Simulation summary

symmetric Σ5 [001] tilt grain boundary on the (310) plane of CsCl-type RuAl containing W in place of Al, solute coverage 1.18 atoms/nm² by RPBE (remark: not checked against measurements; the solute's site lies off the boundary plane) -> ΔE_seg, most stable site, referenced to the like site in bulk RuAl (negative for binding) 0.40 eV